low-density a-InGaZnO$_{4}$ (5.24 g/cm³) with interstitial H (168-atom model no. 6) was studied in r2SCAN + transition-state theory (remark: a learned potential made the glass; the activation energy is too high, to judge by measurements), where its lg(D / cm² s⁻¹) at 100 °C, Fermi level at E$_{C}$, with trapping at charge -1 equals -21.3, its lg(D / cm² s⁻¹) at 200 °C, Fermi level at E$_{C}$, with trapping at charge -1 equals -17.1, its lg(D / cm² s⁻¹) at 300 °C, Fermi level at E$_{C}$, with trapping at charge -1 equals -14.3 and its lg(D / cm² s⁻¹) at 400 °C, Fermi level at E$_{C}$, with trapping at charge -1 equals -12.4.